Simulation summary

r2SCAN gives YRhPt2 intermetallic (P4/mmm) a bulk modulus K of 184 GPa. r2SCAN gives Mn3FeSiAs (Pmm2) a maximum on-site magnetic moment of 3.69 μ_B, a saturation magnetic polarisation Js of 0.73 T, a Fermi-level spin polarization magnitude of 28 % and an E(lowest non-FM order) − E(FM) of -45 meV per magnetic atom. PBE gives Li8MgGe (lithium magnesium germanide) (I4_1/a) (spin-paired calculation) a volume of 17.8 Å^3/atom. r2SCAN+rVV10 gives Li2FeTe2 (lithium iron telluride) (Ibam) a volume of 22.5 Å^3/atom. r2SCAN gives HfFe4Si2 (hafnium iron silicide) (Pnnm) an E_form of -0.38 eV atom⁻¹. r2SCAN gives Hf4NiCu (I422) an E_form of -0.20 eV atom⁻¹. an optimally tuned hybrid (PBE-based, with a spin-orbit correction) gives orthorhombic SrSnO3 (Pnma) a calculated lowest direct band gap minus fundamental band gap from the optimally tuned hybrid of 0.04 eV. r2SCAN predicts that Sc2Mn3Fe (R-3m) (remark: the magnetic order is undecided) has a magnetic moment of 0.00 Bohr magnetons per atom. HSE06 gives Cs2CuPdCl5 (cesium copper palladium chloride) (P4/mmm) a calculated minimum direct band gap of 1.54 eV. r2SCAN predicts that LiCaAl4 intermetallic (F-43m) has an E_form of -0.19 eV atom⁻¹. r2SCAN gives filled skutterudite CeFe4Sb12 a magnetic moment of 0.00 Bohr magnetons per atom. r2SCAN predicts that FePd5Si (iron palladium silicide) (P4/mmm) has a volume of 14.8 Å^3/atom. r2SCAN gives ScMnCo2Si2 (scandium manganese cobalt silicide) (Pmn2_1) a volume of 13.3 Å^3/atom. HSEsol gives NaTlSe2 (sodium thallium selenide) (R-3m) a calculated minimum direct band gap of 0.99 eV, a theoretical density of 6.52 g/cm³ and a formation energy with respect to competing phases of 39 meV/atom. r2SCAN+rVV10 gives K2ReF6 (P-3m1) a maximum on-site magnetic moment of 1.46 μ_B, a saturation magnetic polarisation Js of 0.00 T and an E(lowest non-FM order) − E(FM) of -2 meV per magnetic atom. r2SCAN predicts that LiAsTeSe (Cm) has an E_form of -0.55 eV atom⁻¹. PBE gives Pt3Si (platinum silicide) (Pnma) a volume of 15.2 Å^3/atom. r2SCAN+rVV10 gives Cd6RhCl3 (R-3c) an E_form of -0.34 eV atom⁻¹. HSE06 predicts that Mg2SnF6 (magnesium tin fluoride) (P-31m) has a calculated Eg of 5.60 eV. r2SCAN+rVV10 predicts that MgSn2F6 (magnesium tin fluoride) (C2) has a magnetic moment of 0.00 Bohr magnetons per atom. r2SCAN+rVV10 gives Rb2Na3TlSe4 (P42/mcm) a magnetic moment of 0.00 Bohr magnetons per atom. r2SCAN gives Ba2MnZn2As2O2 (I4/mmm) a volume of 19.3 Å^3/atom. Measurements on InSbSe3 (α, orthorhombic) find a density of 6.16 g/cm³. r2SCAN+rVV10 gives InSbSe3 (Pnma) a theoretical density of 5.80 g/cm³, a formation energy with respect to competing phases of -10 meV/atom and an atomisation energy per atom of 3.20 eV atom⁻¹. rev-vdW-DF2 predicts that POI3 (C2/m) has a theoretical density of 4.09 g/cm³ and a formation energy with respect to competing phases of 95 meV/atom.